* In5SbTe9 (#157): LDA volume 30.2 Å³/atom
* ZrAl2N (#65), cell parameters taken from ZrTi2N: GGA-PBEsol avg. NN distance r_NN 2.134 Å, mean Al-site bond distance (CN = 2) 2.077 Å
* Pt3B2 (Imma): GGA-PBEsol electronic density of states near the Fermi level (within about 0.2 eV) 0.381 states/eV per atom
* dicopper oxide (Cu2O) (#136): r²SCAN electronic density of states near the Fermi level (within about 0.2 eV) 0.094 states/eV per atom